First-principles data

AsSeCl in C2/m, at 3 GPa | DFT-LDA | theoretical Eg 0.83 eV
monoclinic Zr₂CoNi in P2₁/m, under 4 GPa pressure | HSE | theoretical Eg 0.00 eV
orthorhombic La₂ZnCu₃ in Pmm2 | HSE | theoretical Eg 0.00 eV
Cs2AgRhCl6 in P-3m1, +1% biaxial strain in the (10-10) plane | HSE | theoretical Eg 2.56 eV
monoclinic K₂HOCl in P2₁/m | DSH | theoretical Eg 8.43 eV
trigonal TiSnPtS₆ in P3m1 | HSE06+D3(BJ) | theoretical Eg 0.78 eV
Ru2AgNi in P4mm | HSE | theoretical Eg 0.00 eV
NbPt in Pmma, -0.8% uniaxial strain along [001] | r²SCAN | theoretical Eg 0.00 eV [expt.: unstrained NbPt (phase not stated): band gap = 0 eV (a metal, no gap)]
Sc2TiB6 in P6/mmm | HSE | theoretical Eg 0.00 eV
tetragonal ScPt₆Zn in P4/mmm | HSE | theoretical Eg 0.00 eV
Ti5HfN6 in P-3m1 | vdW-DF3-opt1 | theoretical Eg 0.00 eV
tetragonal Mg₂ZnO₃ in I4/mmm, uniaxial strain ∥ [110]: +2.4% | HLE17 | theoretical Eg 3.72 eV
cubic Mg₂Y in Fd-3m | MS2 | theoretical Eg 0.00 eV
monoclinic SiGeC₃ in Cm | vdW-DF-cx | theoretical Eg 0.67 eV
monoclinic Ba₂Sr₂CaO₅ in Cm | DFT-LDA | theoretical Eg 2.24 eV
monoclinic Y₃PdAg₂ in C2/m | HSE | theoretical Eg 0.00 eV
tetragonal YSi₂NbO₈ in I-4m2, at the lattice parameters of LaSi₂NbO₈ | sX-LDA | theoretical Eg 3.69 eV
hexagonal YSeF in P6₃mc | rMGGAC | theoretical Eg 3.22 eV
tetragonal ZrO₂ | DSH | theoretical Eg 6.69 eV [expt.: band gap = 5.8 eV (tetragonal)]
L12 Pt₃Ag in Pm-3m, +2% axial strain along [110] at fixed cross-section | HSE | theoretical Eg 0.00 eV
Zr3In2Si in P4/mmm, on the lattice of Zr3In2Al | LDA+SOC | theoretical Eg 0.00 eV
orthorhombic BaSrAg₄Ge₂Si₂ in Amm2, +4.5% biaxial strain parallel to (001) | HSE | theoretical Eg 0.00 eV
InAlO3 in R3c | r²SCAN | theoretical Eg 3.14 eV
AlInS2Se in Cc | DFT-LDA | theoretical Eg 1.66 eV
tetragonal ZnGa₂HfN₄ in I-42m | HSE | theoretical Eg 3.41 eV
tetragonal AlBAs₂ in P-4m2, uniaxial strain ∥ [001]: +0.8% | r²SCAN | theoretical Eg 0.91 eV
monoclinic V₃Mo in C2/m | DFT-LDA | theoretical Eg 0.00 eV
rhombohedral Na₃LuCl₆ in R3 | HSE | theoretical Eg 6.80 eV
orthorhombic SnPb₃STe₃ in Pmm2 | DFT-LDA | theoretical Eg 0.23 eV
tetragonal SrCuAsF in P4/nmm, +3.38% [100]/[001] shear strain | r2SCAN+rVV10 | theoretical Eg 0.00 eV
CdAs2 in I4122, -4.5% biaxial strain in the (110) plane, other dimensions held | optPBE-vdW | theoretical Eg 0.30 eV [expt.: unstrained CdAs2 (I4122): band gap = 1.0 eV (approximate value, crystalline)]
monoclinic Cd₄SeTe₃ in Pm | HSE | theoretical Eg 1.33 eV